First-principles data

Within PBEsol, SiIn in I-4m2 is found to have a lattice constant a of 5.309 Å, a lattice constant c of 2.909 Å, a density of 5.787 g/cm³, a mean distance to the nearest neighbour of 2.753 Å and a shortest distance from In to another atom of 2.753 Å. Within r2SCAN, TaGe in F-43m is found to have a density of states within about 0.2 eV of the Fermi level of 0.701 states/eV per atom and a mean Fermi velocity of 4.249 10⁵ m/s. SnWTe<sub>4</sub> in P2/m (at 4 GPa) was studied in rev-vdW-DF2, where its density of states within about 0.2 eV of the Fermi level equals 0.533 states/eV per atom. Within LAK, Ag<sub>3</sub>In in P-3m1 (+2.4% biaxial strain in the (0001) plane) is found to have a computed band gap of 0.00 eV.